Crystal; Symmetry; Case; Functional; Remark; Result
substitutional hafnium on an ruthenium site in a-Ru₈₀P₂₀; -; averaged over sites; r2SCAN; a learned potential made the glass; "q_Bader(Hf) 1.67 e; Bader volume of Hf 11.9 Å3; magnetic moment of Hf 0 Bohr magnetons; shortest interatomic distance from Hf 2.62 Å"
hydroxylated monoclinic HfO2(-111), with 2.3 terminal OH and 2.3 bridging OH per nm²; -; "surface Hf atom (bonded to 6 O, and to N of the adsorbate; 1.5 Å below the adsorbate-free surface's top heavy atom) beside the adsorbed product of the step O-H* + O-Zr(C5H5)(NMe2)2* → (O)2Zr(C5H5)(NMe2)* + HNMe2 (earlier: ZrCp(NMe2)3 binds at O-H and loses NMe2 as HNMe2), coverage 0.76 per nm²"; r2SCAN on r2SCAN+rVV10 geometries; the product may have lower forms; "Bader charge on Hf in the ground state 2.63 e; final-state partial charge on Hf from Bader analysis, including the charge of the core hole 2.75 e"
m-HfO₂(010) between Pt(111) electrodes; -; "Hf atom (bonded to 5 O at 1.99 to 2.22 Å, 1 H at 2.31 Å and 1 Pt at 3.00 Å; bonded to the added H; 3.0 Å into the monoclinic HfO2(010) from the electrode's outer plane) at H on O's site (1.7 Å into the monoclinic HfO2(010) from the electrode's outer plane) in a stack"; r2SCAN; one small model of the interface; "Bader charge on Hf in the ground state 2.58 e; number of electrons gained by the core-ionized atom in bands within ~1 eV of EF 0.19"
β-gallium oxide; C2/m; vacant Ga site adjacent to a Hf dopant on a Ga site, charge -2, on the Ga site with 4 O at 1.84 to 1.87 Å, atom: Hf with 6 O at 2.04 to 2.08 Å, part of the defect; r2SCAN; -; ground-state Bader charge of Hf 2.62 e
bare bixbyite In2O3(111); -; "Hf atom (in Cl3Hf; bonded to 3 Cl, and to 3 O of the surface) of reacted HfCl4 (split into Cl3Hf (on In and O) and Cl (on In)), coverage 0.56 per nm²"; r2SCAN on r2SCAN+rVV10 geometries; other products may be lower; "Bader charge on Hf in the ground state 2.49 e; final-state partial charge on Hf from Bader analysis, including the charge of the core hole 2.54 e; adsorbate Bader electron gain in the core-hole state (overstates charge transfer) 0.50"
amorphous SiO2 with 2.1 OSiMe3 and 2.1 OH per nm²; -; "Hf atom (in C4H13HfO4; bonded to 4 O, and to 2 O of the surface) of reacted Hf(OMe)4 (turned into C4H13HfO4 (with H from the slab, on O)), coverage 0.69 per nm²"; r2SCAN on r2SCAN+rVV10 geometries; "one small patch, and a learned potential made the glass; the surface is metastable, as it has a lower form; other products may be lower"; "Bader charge on Hf in the ground state 2.62 e; final-state partial charge on Hf from Bader analysis, including the charge of the core hole 2.78 e; adsorbate Bader electron gain in the core-hole state (overstates charge transfer) 0.23"
adsorbate-free cubic-phase TaN(100) with structural distortion; -; Hf atom (bonded to 4 I, and to N of the surface) of intact adsorbed HfI4, θ = 0.65 nm⁻²; r2SCAN on r2SCAN+rVV10 geometries; "the thin slab distorts; the surface is metastable, as it has a lower form"; "Bader charge on Hf in the ground state 1.68 e; final-state partial charge on Hf from Bader analysis, including the charge of the core hole 1.24 e; adsorbate Bader electron gain in the core-hole state (overstates charge transfer) 1.25"